Crystal; Space group; Theory; Result
Ti3Ta2C4; C2/m, #12; DFT-r2SCAN; mean atomic volume 11.6 Å³ per atom
BaC2O2N2; R-3c; r2SCAN+rVV10; "density 3.82 g/cm³; energy above the lowest-energy combination of other phases -22 meV/atom; atomization energy per atom 6.11 eV per atom"